a mean-field microkinetic model on r2SCAN+rVV10//rev-vdW-DF2 (worse than guessing on published processes) gives thermal atomic layer deposition of Pt on Pt(111) using PtF6, HI and H2, pulsed in that order (doses: 10 Pa for 2 s then 100 Pa for 10 s then 100 Pa for 10 s, with 5 s purges) (remark: this model missed its lab check; self-limited growth; the outcome rests on a by-product's vapour pressure, which is very unsure) a net Pt growth per cycle (200 °C) of 3.1 atoms/nm².